| crystal | space group | method | remark | ΔH_mix relative to UPt5 (F-43m) and UNi5 (F-43m) [meV atom⁻¹] |
|---|---|---|---|---|
| Pt4NiU | F-43m, no. 216 | DFT (PBEsol) | doubtful: the cell and its end members may not have kept one structure | 84.63 |